Computed values

BaAg2SnTeSe3 (P1), (01-1) surface, ending in half a plane of Ba over Se, from the bulk band edges; r2SCAN+rVV10; E_vac − E_VBM 3.23 eV
Sr3Te2S (P-3m1), (10-11) surface, ending in half a plane of S over Sr, from the bulk band edges; HSE06; E_vac − E_VBM 5.02 eV
CdGeN2 (Pna21), (100) surface, ending in N over CdGe, from the bulk band edges; r2SCAN; E_vac − E_VBM 5.92 eV
trigonal ordered GaSe0.5S0.5(0001) slab (P-3m1), S-terminated, with Ga beneath, from the bulk band edges; HSE06; E_vac − E_VBM 5.93 eV